compound & space group & method & alloy formation enthalpy from the Ibam parent compounds Na$_3$AlAs$_2$ and Na$_3$AlP$_2$ [meV atom⁻¹] \\
\hline
monoclinic Na$_3$AlAsP & No. 12 & vdW-DF-C09 & 1.264 \\